Formula, System, Theory, Remark, Result
amorphous HfO₂ with 6.7 OH/nm², "reaction O-[C3H9Si]* + ZrCp(NMe2)3 → O-Zr(C5H5)(NMe2)2* + [C3H9Si]NMe2 (ZrCp(NMe2)3 = (cyclopentadienyl)tris(dimethylamido)zirconium) at a full inhibitor layer of (dimethylamino)trimethylsilane (bound by SiMe3(NMe2) + H* → SiC3H9* + C2H7N; 2.5 per nm²), less one molecule per cell,, in-plane cell area 1.19 nm²", rev-vdW-DF2//r²SCAN+rVV10, "not checked against measurements; from a constrained structure, not a true saddle; one patch of a glass that a learned potential made", transition-state energy relative to the separated reactants 0.92 eV; activation barrier relative to the adsorbed state 1.90 eV
clean W(110) surface, "reaction TaCl5 → TaCl4* + Cl* at a full inhibitor layer of butanethiol (bound by BuSH → C4H9S* + ½ H2; 6.1 per nm²), in-plane cell area 1.48 nm²", r²SCAN+rVV10, "not checked against measurements; a higher saddle may lie on the way; an unconfirmed saddle; the inhibitors move aside, over an unknown barrier", transition-state energy relative to the separated reactants 2.13 eV; activation barrier relative to the adsorbed state 2.81 eV
clean TiN(100) surface, "reaction HfCl4 → HfCl3* + Cl* at a full inhibitor layer of acetylacetone (enol) (bound by Hacac → C5H7O2* + ½ H2; 3.4 per nm²), in-plane cell area 1.78 nm²", rev-vdW-DF2//r²SCAN+rVV10, "not checked against measurements; from a constrained structure, not a true saddle; the top may be a constrained point on the way into the layer", "transition-state energy relative to the separated reactants 0.63 eV; transition-state destabilization by the inhibitor (positive if raised), inhibited minus uninhibited surface at their respective best sites 2.29 eV"
"SiOCH, modeled as methylated amorphous SiO₂ with 2.8 Si-CH₃ and 1.4 OH per nm²", "reaction O-H* + Mn(iPr-amd)2 → O-Mn(iPr-amd)* + HiPr-amd (Mn(iPr-amd)2 = bis(N,N'-diisopropylacetamidinato)manganese) at a full inhibitor layer of (dimethylamino)trimethylsilane (bound by SiMe3(NMe2) + H* → SiC3H9* + C2H7N; 0.7 per nm²), in-plane cell area 1.45 nm²", ωB97M-V//r²SCAN+rVV10, "not checked against measurements; from a constrained structure, not a true saddle; one patch of a glass that a learned potential made; the slab may have a lower form", transition-state energy relative to the separated reactants -0.88 eV; activation barrier relative to the adsorbed state 0.25 eV
clean Cu(111) surface, "reaction Ru(EtCp)2 → C14H17Ru* + H* (by C-H scission; Ru(EtCp)2 = bis(ethylcyclopentadienyl)ruthenium) at a full inhibitor layer of isopropanol (bound by iPrOH → C3H7O* + ½ H2; 3.4 per nm²), less one molecule per cell,, in-plane cell area 1.48 nm²", rev-vdW-DF2//r²SCAN+rVV10, "not checked against measurements; the inhibitors move aside, over an unknown barrier", "transition-state energy relative to the separated reactants 0.67 eV; activation barrier relative to the adsorbed state 1.50 eV; transition-state destabilization by the inhibitor (positive if raised), inhibited minus uninhibited surface at their respective best sites 0.33 eV; reaction energy to the adsorbed products, relative to the separated reactants 0.07 eV"
bare Ru(0001), "reaction Mn(EtCp)2 → Mn(EtCp)* + EtCp* (Mn(EtCp)2 = bis(ethylcyclopentadienyl)manganese), 1.01 nm² cell", optB88-vdW//r²SCAN+rVV10, "r2SCAN+rVV10 missed its lab check on barriers; from a constrained structure, not a true saddle; the gas's spin state is unsure", transition-state energy relative to the separated reactants -3.51 eV